Computed values

When Ni3Fe4 (space group I4/mmm) is calculated with r²SCAN, the bulk elastic modulus is 188 GPa. We ran r²SCAN on RhNdGe3 (space group I4mm) and found that its bulk elastic modulus is 108 GPa. When Ba2O2F2 (space group C2/m) is calculated with r²SCAN, the bulk elastic modulus is 67 GPa. When Cr3BO6 (space group Pnma) is calculated with r²SCAN, the bulk elastic modulus is 220 GPa. When InGeSe (space group R-3m) is calculated with r²SCAN+rVV10, the bulk elastic modulus is 35 GPa. We ran r²SCAN+rVV10 on AuCu3-type ScIn3 (space group Pm-3m) and found that its bulk elastic modulus is 68 GPa. When Mn2CuO6 (space group P-31m) is calculated with r²SCAN, the bulk elastic modulus is 186 GPa. When Cu2MgP2O8 (space group P-1) is calculated with r²SCAN+U, the bulk elastic modulus is 102 GPa. We ran r²SCAN on Ga2Sr2S5 (space group Pbca) and found that its bulk elastic modulus is 44 GPa. When Ru2Bi2O7 pyrochlore is calculated with r²SCAN, the bulk elastic modulus is 189 GPa. When LiGe3SbTe5 (space group R3m) is calculated with r²SCAN+rVV10, the bulk elastic modulus is 38 GPa. We ran r²SCAN+rVV10 on NaAsF6 (space group R-3) and found that its bulk elastic modulus is 20 GPa. When B1 BeTe is calculated with r²SCAN, the bulk elastic modulus is 68 GPa. Measurements on BeTe (F-43m) find a bulk modulus of 66.8 GPa. We ran r²SCAN on barylite-1O (Be2BaSi2O7) and found that its bulk elastic modulus is 93 GPa. We ran r²SCAN on Li3Nb3TeO12 (space group P1) and found that its bulk elastic modulus is 115 GPa. We ran r²SCAN on alpha-BaTiP2O8 and found that its bulk elastic modulus is 70 GPa.